At the DFT-PBEsol level, Ba5Ga (P4/mmm) shows a lowest Γ-point phonon frequency excluding acoustic modes (imaginary reported as negative) of 29.80 1/cm. At the DFT-PBEsol level, HfPbNa₂Se₄ (P2/m, #10) shows a lowest Γ-point phonon frequency excluding acoustic modes (imaginary reported as negative) of 42.03 1/cm. According to MACE-MPA-0 (machine-learned potential), Cu6Sn (R-3m) has a lowest Γ-point phonon frequency excluding acoustic modes (imaginary reported as negative) of 71.21 1/cm. According to SevenNet-l3i5 (machine-learned potential), RuCo₃Ir (R3m, #160) has a lowest Γ-point phonon frequency excluding acoustic modes (imaginary reported as negative) of 49.10 1/cm. At the DFT-PBEsol level, ZrP (P6₃/mmc, #194) (using the NpP cell parameters) shows a lowest Γ-point phonon frequency excluding acoustic modes (imaginary reported as negative) of 139.3 1/cm. At the DFT (LDA) level, Tl₂PdF₆ (P3̄m1, #164) shows a lowest Γ-point phonon frequency excluding acoustic modes (imaginary reported as negative) of 59.76 1/cm. According to PET-OMat-S (machine-learned potential), Li3InSc8Ni4 (I4/mmm) has a lowest Γ-point phonon frequency excluding acoustic modes (imaginary reported as negative) of 58.22 1/cm. Experiment gives NaLiSO4 (trigonal 3m, P31c) a refractive index of 1.49 (in the basal plane). According to DFT-PBEsol, NaLiSO₄ (I4̄, #82) has a lowest Γ-point phonon frequency excluding acoustic modes (imaginary reported as negative) of 107.0 1/cm, a mean electronic dielectric constant ε∞ of 2.135, a directionally averaged long-wavelength refractive index of 1.461 and a refractive index difference ne − no of 0.004. According to DFT-PBEsol, ordered In₀.₇₅Al₀.₂₅Sb₀.₅As₀.₅ (P3m1, #156) has a lowest Γ-point phonon frequency excluding acoustic modes (imaginary reported as negative) of 28.16 1/cm. At the MACE-MPA-0 (machine-learned potential) level, WHfCN (P3m1, #156) shows a lowest Γ-point phonon frequency excluding acoustic modes (imaginary reported as negative) of 42.53 1/cm. According to PET-OMAD-S (machine-learned potential), Rh₄TiMg₃ (P4/mmm, #123) has a lowest Γ-point phonon frequency excluding acoustic modes (imaginary reported as negative) of 124.6 1/cm. At the HSE12s level, AlCoPtMn (F4̄3m, #216) shows a lowest Γ-point phonon frequency excluding acoustic modes (imaginary reported as negative) of 159.1 1/cm. At the DFT-PBEsol level, ScTiTaO6 (P-31c) shows a lowest Γ-point phonon frequency excluding acoustic modes (imaginary reported as negative) of -28.69 1/cm. At the MACE-MPA-0 (machine-learned potential) level, CoRu₃Nb₂ (R3̄m, #166) shows a lowest Γ-point phonon frequency excluding acoustic modes (imaginary reported as negative) of -68.95 1/cm. At the PET-OMAD-S (machine-learned potential) level, HgPb₆STe₆ (R3m, #160) shows a lowest Γ-point phonon frequency excluding acoustic modes (imaginary reported as negative) of 18.87 1/cm. According to PET-OMAD-S (machine-learned potential), Ta7Au6 (R-3m) has a lowest Γ-point phonon frequency excluding acoustic modes (imaginary reported as negative) of -40.93 1/cm. At the PET-OMat-S (machine-learned potential) level, AlCu₂Ir₂Ti₃ (Pmm2, #25) shows a lowest Γ-point phonon frequency excluding acoustic modes (imaginary reported as negative) of -32.66 1/cm. At the MACE-MPA-0 (machine-learned potential) level, Mn₂YBaO₆ (P4/mmm, #123) shows a lowest Γ-point phonon frequency excluding acoustic modes (imaginary reported as negative) of -96.24 1/cm. According to vdW-DF-C09, In₃AuAs₂S₂ (P4̄m2, #115) has a lowest Γ-point phonon frequency excluding acoustic modes (imaginary reported as negative) of -28.00 1/cm. At the DFT-PBEsol level, ordered Cd₀.₅Zn₀.₅S₀.₇₅Se₀.₂₅ (P3m1, #156) (using the Mg₂Zn₂S₃Se cell parameters) shows a lowest Γ-point phonon frequency excluding acoustic modes (imaginary reported as negative) of 27.76 1/cm. At the MACE-MPA-0 (machine-learned potential) level, CuIn₂Co₂ (R3m, #160) shows a lowest Γ-point phonon frequency excluding acoustic modes (imaginary reported as negative) of 62.79 1/cm. At the SevenNet-0 (machine-learned potential) level, ordered Al₀.₆Ga₀.₄P₀.₄As₀.₆ (Cm, #8) shows a lowest Γ-point phonon frequency excluding acoustic modes (imaginary reported as negative) of 80.45 1/cm. At the DFT-PBEsol level, AuPd2NiSn2 (P3m1) shows a lowest Γ-point phonon frequency excluding acoustic modes (imaginary reported as negative) of 58.48 1/cm. According to DFT-PBEsol, AlScMgTe₄ (I4̄, #82) has a lowest Γ-point phonon frequency excluding acoustic modes (imaginary reported as negative) of 45.37 1/cm, a mean electronic dielectric constant ε∞ of 7.668 and a directionally averaged long-wavelength refractive index of 2.769.